With r2SCAN, we obtain for Ba2Mg6Al3 (P-62m) a reflectance (450 nm) of 60 %, a reflectance (550 nm) of 53 %, a reflectance (633 nm) of 53 % and a reflectance (650 nm) of 54 %.
Calculations on tetragonal Ba<sub>4</sub>MnP<sub>4</sub> (P4<sub>2</sub>/nmc, no. 137) with r2SCAN+rVV10 yield a shear modulus of 17.0 GPa, a Young's modulus of 45.1 GPa, a Poisson ratio of 0.32, a density of 4.33 g/cm³, a hydrostatic bulk modulus of 42.3 GPa and a universal anisotropy index of 0.84.
With r2SCAN+U, we obtain for monoclinic K<sub>2</sub>FeCl<sub>2</sub>F<sub>2</sub> (C2/m, no. 12) a mean electron mass of 1.40 electron masses.
Calculations on monoclinic Ni<sub>2</sub>Pt<sub>8</sub>Ga (C2/m, no. 12) with r2SCAN yield a nearest neighbours (Ni–Pt) of 2.59 Å and a nearest neighbours (Pt–Ga) of 2.65 Å.